Computed values

* Au2NiRh (P4mm): r2SCAN meta-GGA magnetic moment per atom 0.46 μB per atom
* Bi2Ca6Si (P-62m): r2SCAN+rVV10 magnetic moment per atom 0.22 μB per atom
* BaFe3O12P3 (Imma): r2SCAN+U magnetic moment per atom 0.16 μB per atom
* Sb2SiTi4V (I4/mcm): r2SCAN meta-GGA magnetic moment per atom 0.00 μB per atom
* MnV10 (C2/m): r2SCAN meta-GGA magnetic moment per atom 0.00 μB per atom
* Sr3Cu2RuO9 (P-3m1): r2SCAN meta-GGA magnetic moment per atom 0.00 μB per atom
* Br6Mn2RbTl (C2/c): r2SCAN+U+rVV10 magnetic moment per atom 0.00 μB per atom
* C24H30Fe4O14 (P-1): r2SCAN+rVV10 magnetic moment per atom 0.00 μB per atom
* AgTi4Se8 (F-43m): r2SCAN meta-GGA magnetic moment per atom 0.00 μB per atom
* CoLiNa3O6Te (C2): r2SCAN+U magnetic moment per atom 0.25 μB per atom
* Cl4FeTl (P21/m): r2SCAN+U+rVV10 magnetic moment per atom 0.00 μB per atom
* Ce9Ni26P12 (P-6m2): r2SCAN meta-GGA magnetic moment per atom 0.03 μB per atom
* B6Fe5 (Cmmm): r2SCAN meta-GGA magnetic moment per atom 0.83 μB per atom
* Bi6GaO12 (R-3): r2SCAN meta-GGA magnetic moment per atom 0.09 μB per atom
* CaWBO5 (C2/c): r2SCAN+U magnetic moment per atom 0.00 μB per atom
* B2FeTa2 (P4/mbm): r2SCAN meta-GGA magnetic moment per atom 0.00 μB per atom
* La6MgY5 (Immm): r2SCAN meta-GGA magnetic moment per atom 0.00 μB per atom
* FeMgP (Pnma): r2SCAN meta-GGA magnetic moment per atom 0.00 μB per atom
* Rb2S5U2 (Cmce): r2SCAN+rVV10 magnetic moment per atom 0.00 μB per atom
* Cs2GdLaO4 (P-3m1): r2SCAN meta-GGA magnetic moment per atom 0.00 μB per atom
* double perovskite Ba2EuNbO6 (Fm-3m): r2SCAN meta-GGA magnetic moment per atom 0.60 μB per atom
* TlCu2OsCl8 (P-1): r2SCAN+U+rVV10 magnetic moment per atom 0.00 μB per atom
* F2Li3MnO8P2V (P-1): r2SCAN+U magnetic moment per atom 0.00 μB per atom
* C12H10CuN4O11 (P-1): r2SCAN+rVV10 magnetic moment per atom 0.03 μB per atom
* Ta3VW2 (P4/mmm): r2SCAN meta-GGA magnetic moment per atom 0.00 μB per atom
* ordered Zr0.5Ti0.5In (P4/mmm): r2SCAN meta-GGA magnetic moment per atom 0.00 μB per atom
* CLa4Te (C2/c): r2SCAN meta-GGA magnetic moment per atom 0.16 μB per atom
* AuEu2Ge3 (Fmmm): r2SCAN meta-GGA magnetic moment per atom 2.33 μB per atom
* F6FrNiV (Imma): r2SCAN+U magnetic moment per atom 0.00 μB per atom
* Bi2Ca2Eu (P-3m1): r2SCAN+rVV10 magnetic moment per atom 0.00 μB per atom
* PdNpCl6 (C2/m): r2SCAN+rVV10 magnetic moment per atom 0.00 μB per atom
* MoO11P3Si (R-3c): r2SCAN+U magnetic moment per atom 0.00 μB per atom